{"compound": "TiS2", "space_group": "I41/amd", "system": "Au substituting for Ti, 1 in 8", "method": "LDA", "computed highest occupied to lowest unoccupied eigenvalue gap [eV]": 0.000}